Computed values

compound & space group & case & theory & remark & closest Mo···Mo contact [Å] & smallest separation between any molybdenum atom and its nearest copper neighbour [Å] & closest Cu···Cu contact [Å] \\
\hline
Cu (copper) & Fm-3m & randomly distributed substitutional Mo on Cu sites, c = 2.9/100 per lattice site, FM starting guess & GGA-PBEsol & relaxed without spin & 2.27 & 2.50 & 2.42 \\